DFT results

With ωB97X-D3(BJ), we obtain for the RhCl3···CH3CH2I precursor complex on the gas-phase oxidative-addition pathway to Rh(C2H5)Cl3I (in the singlet electronic state) a distance between the C and I atoms whose bond is broken in the reaction of 2.14 angstrom, a Mayer bond order of the C–I bond broken in the reaction of 0.98, a distance between the Rh and C atoms that become bonded in the reaction of 3.67 angstrom, a MBO(Rh–C) for the bond formed during the reaction of 0.00, a distance between the Rh and I atoms that become bonded in the reaction of 2.66 angstrom and a MBO(Rh–I) for the bond formed during the reaction of 0.60.